MgVO3 (Cmcm), Ca substituting for Mg, 1 in 6 by HSE06 => a-axis lattice constant 5.293 Å, length of lattice vector b 10.28 Å, c 5.234 Å, mean dopant-site bond length (CN = 5) 2.230 Å, relative change in mean atomic volume 3.050 %
Zr3PdAu2Zn3 (P-62m), neutral zinc self-interstitial, 27-atom host supercell, chemical potentials taken from the elemental phases by HSE06 (remark: doubtful: it includes the strain energy of another functional's geometry) => ΔE_f 1.50 eV
Ag3AsO4 (P-43n), Ta substituting for As, 1 in 4 by vdW-DF3-opt1 => D(E) averaged from about 0.4 eV below to about 0.4 eV above E_F 0.296 states/eV per atom
MnNi3Ga (C2/c) by SOGGA => D(E) averaged from about 0.2 eV below to about 0.2 eV above E_F 0.752 states/eV per atom, spin polarization near the Fermi level 0.54 %, maximum local spin moment 2.976 μ_B
CaCO3(001) slab (P-1), 18.7 Å thin film by HISS (remark: doubtful: it includes the strain energy of another functional's geometry) => γ_surf 0.40 J m⁻² [experimental value: CaCO3 (R-3c): surface energy = 0.23 J/m² (single crystal, 298 K)]
CsBiN (C2/m), (110) surface, 9.2 Å film by vdW-DF3-opt2 => vacuum work function 2.31 eV
Ni2CuAl4 (R-3m) by rev-vdW-DF2 (remark: doubtful: it includes the strain energy of another functional's geometry) => ΔE_f -0.48 eV atom⁻¹
Y2Sc2Ge2N(100) slab (I4/mmm), 6.4 Å thin film by HSE06 => calculated bandgap energy 0.00 eV